Computed values

## amorphous In-Ga oxide (In:Ga = 3:1), Ga atom (bonded to 5 O at 1.88 to 1.98 Å), defect-free, quenched sample 3
r²SCAN with semicore states results
remark: such values missed their lab check; a learned potential made the glass
⁷¹Ga C_Q: 7.8 MHz

## wurtzite ZnO in P63mc, F on O's site next to N on O's site, charge +1, spin 1/2, about Cs symmetry, nucleus: O with 4 Zn at 1.92 to 1.99 Å, 3.24 Å from the atom with the most spin, mean of 2 alike
HSE results
oxygen-17 hyperfine interaction tensor eigenvalue closest to zero: 0.88 MHz
principal component of A(¹⁷O) with the second-largest magnitude: 1.09 MHz
oxygen-17 hyperfine interaction tensor eigenvalue farthest from zero: -5.89 MHz
core spin-polarisation contribution to A_iso(¹⁷O): 1.68 MHz

## bare W(110), Hf atom (in C6H18HfN3; bonded to 3 N, and to 2 W of the surface) of the adsorbed product of the step Hf(NMe2)4 → Hf(NMe2)3* + NMe2*, coverage 0.88 per nm²
r²SCAN ΔSCF on r²SCAN+rVV10 geometries results
remark: its lab check passed, but had no case like this; its calibration, in a metal, may not carry over; the product may have lower forms; less sure for a transition metal in a compound
Hf 4f7/2 binding energy (referenced to the Fermi level, calibrated to one measured line): 14.84 eV

## tetragonal (P42/nmc) Hf₀.₅Zr₀.₅O₂:Ba with Ba at a cation-site fraction of 3.12% and compensating V_O at an O-site fraction of 1.56%, εxx = εyy = -2% referred to the polar phase's (111) plane, this phase's own lowest-energy orientation, one SQS realization, Zr₁₆Hf₁₅BaO₆₃
r²SCAN+rVV10 results
remark: the tetragonal cell is distorted, and is tetragonal only on average
mass density: 8.112 g/cm^3
effective polar vibrational mode frequency: 269 cm⁻¹

## ScPd in Pm-3m, (110) top surface, current in that plane and perpendicular to [001], single crystal with fully diffuse surfaces
r²SCAN + a Boltzmann size-effect model results
remark: not checked against measurements; its bulk resistivity comes from a calculation that missed its lab check
electrical resistivity as a 5 nm thin film at 295 K: 21.7 μΩ·cm
electrical resistivity as a 10 nm thin film at 295 K: 15.7 μΩ·cm
electrical resistivity as a 20 nm thin film at 295 K: 12.8 μΩ·cm

## Si vacancy with added 4 H near the interface of SiO2 on Si(001) (model 3), at a depth of 3.4 Å in the Si from interface 1
HISS results
remark: one site in one model; a nearby site is lower; a lower state of another sort isn't counted; includes a wider rearrangement of the stack; not checked against measurements
passivation reaction energy ΔEr (products minus reactants, H₂ molecules as the atom reservoir, EF at mid-gap of Si): -3.38 eV

## a-InGaZnO (In:Ga:Zn = 5:1:3), Ga atom (bonded to 4 O; 3.52 Å from the defect) at an O vacancy (charge 0; the missing O was bonded to 2 In, 1 Ga and 1 Zn; nearest metals Ga at 1.8 Å, In at 2.1 Å, In at 2.1 Å, Zn at 2.5 Å and Ga at 3.5 Å)
r²SCAN results
remark: such values missed their lab check; a learned potential made the glass
⁷¹Ga C_Q: 8.0 MHz
EFG tensor asymmetry: 0.22

## bare (110)-oriented molybdenum surface, Cl atom (in Cl3W; bonded to W, and to 2 Mo of the surface; Cl-W 2.68 Å, Cl-surface Mo 2.60 to 2.68 Å) of the adsorbed product of the step WCl4* → WCl3* + Cl* (earlier: WCl5 dissociates at its bond to Cl), coverage 0.89 × 10¹⁴ cm⁻²
r²SCAN on r²SCAN+rVV10 geometries results
remark: the product may have lower forms
Q_Bader of Cl (ground state): -0.63 e
QTAIM charge of Cl in the presence of the core hole, including the hole's charge: -0.09 e
increase in the adsorbate's Bader electron population with the core hole (an overestimate of the charge transfer): 0.68

## amorphous HfO₂ with 6.7×10¹⁴ OH/cm², inhibitor layer of hexanethiol (bound by HexSH + OH* → C6H13S* + H2O), 1.19 nm² surface unit cell
HSE06-D3(BJ)//r²SCAN+rVV10 results
remark: r2SCAN+rVV10 missed its lab check on layers' densities and losses; one patch of a glass that a learned potential made; the full layer is unfavourable at 200 °C and 100 Pa
incremental reaction energy per molecule from 3.3 to 4.2 molecules per nm²: -0.14 eV
incremental reaction energy per molecule from 4.2 to 5 molecules per nm²: 0.37 eV

## polar Pca2₁ phase of HfO₂ with 6.25 cat.% Sc and compensating vacancies on 1.56% of O sites, (111) film, -1% biaxial strain, Hf₃₀Sc₂O₆₃ SQS cell, single domain, axis 1 = long axis, axis 3 ∥ P (fluorite reference)
GGA-PBEsol results
remark: not checked against measurements
C11: 402 GPa
C22: 393 GPa
C33: 393 GPa
C23: 136 GPa
C13: 130 GPa
C12: 165 GPa

## gaseous GaMe2(OEt), name: ethoxodimethylgallium
B2GP-PLYP-D3(BJ)//ωB97X-D3(BJ) results
remark: not checked against measurements
vertical IE: 9.69 eV
adiabatic ionization energy: 8.78 eV

## gaseous HfEt(NMe2), name: (dimethylamido)(ethyl)hafnium
ωB97X-D3(BJ) results
distance from central Hf to ligand C: 2.182 Å
Hf–N distance: 2.006 Å
C–Hf–N angle: 126 deg